DFT results

amorphous InGaZnO₄, Zn atom (bonded to 5 O; 3.98 Å from the defect) at interstitial H (charge -1; as a hydroxyl; nearest metals In at 2.5 Å, Ga at 2.6 Å, Ga at 2.7 Å, In at 2.8 Å and Ga at 2.9 Å) by r2SCAN (remark: such values missed their lab check; a learned potential made the glass; metals trap two of the electrons, and in HSE06 such forms are almost never as stable as charge +1; the sign means little, as η is near 1) => C_Q (e²qQ/h) of ⁶⁷Zn 40.1 MHz, quadrupolar asymmetry parameter η_Q 0.98